Computed values

DFT-LDA predicts that a (110) thin film of NbTi (thickness ≈ 14 Å) has a mean density of states in a window of roughly ±0.2 eV centred on EF of 1.702 states/eV per atom.
Experimentally, undoped PtS2 (P-3m1) has a band gap of 0.95 eV (layer-type structure). r²SCAN0 gives Fe substituting for Pt in 1T-PtS2 in P-3m1 (16.7% Fe) a theoretical largest energy gap near the Fermi level of 0.750 eV, a total spin moment ms of the cell of 2 Bohr magnetons and a highest spin magnetic moment among all atomic sites of 1.396 Bohr magnetons.
PET-OMat-S (machine-learned potential) predicts that Ca2N5W2 in C2/m has a formation energy of -0.8 eV per atom.
r2SCAN meta-GGA gives In4GeS3 in I4/mmm an a-axis length of 5.620 angstrom, a c-axis lattice parameter of 11.21 angstrom, a mass density of 5.892 g/cm3, a mean nearest-neighbor separation of 2.792 angstrom and a shortest nearest-neighbor distance of 2.774 angstrom.
r²SCAN+SOC predicts that the (101) surface of Rh5Pt2 in I4/mmm (8.0 Å film) (remark: doubtful: it includes the strain energy of another functional's geometry) has a surface energy γ of 2.5 J/m^2.
HSE12s gives HfPd5Zn in P4/mmm a mean density of states in a window of roughly ±0.4 eV centred on EF of 0.283 states/eV per atom.
r²SCAN+rVV10 predicts that the (110) surface of FeRh2Ti3 in P4/mmm (8.2 Å thick film) has a mean density of states in a window of roughly ±0.2 eV centred on EF of 0.768 states/eV per atom.
PET-MAD-S 1.6 (machine-learned potential) gives a neutral Ir-on-Al antisite (site 1 of 3) in La2IrAu3Al4 in P-4m2 (30-atom cell, from the pure elements) an E_form of 1.5 eV.
GGA-PBEsol predicts that the point defect Pt_{Pd} in Al2Pd in Fm-3m (Pt doping level: 12.5%) has a mean density of states in a window of roughly ±0.4 eV centred on EF of 0.393 states/eV per atom.
r2SCAN meta-GGA gives C2Cr3Mo2 in C2/m an a-axis length of 8.460 angstrom, a lattice parameter b of 2.862 angstrom, a c-axis lattice parameter of 6.625 angstrom, a mass density of 8.454 g/cm3, a mean nearest-neighbor separation of 2.096 angstrom and a lattice angle β of the conventional cell of 114.4 deg.
GGA-PBEsol gives InS2Sc4Se in P2/m a mean density of states in a window of roughly ±0.4 eV centred on EF of 0.525 states/eV per atom.
PET-OMat-S (machine-learned potential) gives Pb3S2Se2Sn in P4/mmm an elastic stiffness coefficient c44 of 13.04 GPa, an isotropic Poisson ratio (VRH) of 0.292, a polycrystalline longitudinal sound velocity of 3.368 km/s, a vt (polycrystal) of 1.825 km/s and a Debye temperature (elastic) of 199.4 K.
HSE06 hybrid DFT predicts that the (100) surface of Ag2In3 in C2/m (9.0 Å thick film) (remark: doubtful: it includes the strain energy of another functional's geometry) has a surface energy γ of 0.4 J/m^2.
r2SCAN meta-GGA gives the point defect Au_{Rh} in NbRhTaTi in P4mm (Au doping level: 12.5%) an a-axis length of 3.212 angstrom, a c-axis lattice parameter of 6.430 angstrom, an avg. dopant–NN distance (8 neighbors) of 2.803 angstrom and a change in cell volume per atom of 0.765 %.
SCAN+rVV10 gives Mo substituting for Ti in MoSi2-type Ti2Pd in I4/mmm (1 in 18) (remark: doubtful: it includes the strain energy of another functional's geometry) a substitution energy E_sub of 1.2 eV.
HSE06 hybrid DFT predicts that the point defect Al_{Zn} (site 2 of 3) in CaMg2Zn9 in C2/m (on 1 of 27 sublattice sites) has a substitution energy E_sub of 0.2 eV.